Task: estimate the r2SCAN meta-GGA result for ThMnAl in Amm2.
Answer: volume 21 Å³ per atom

Q: What does r2SCAN meta-GGA give for HfSrRb2O4 in P2/c?
A: The volume is 17 Å³ per atom.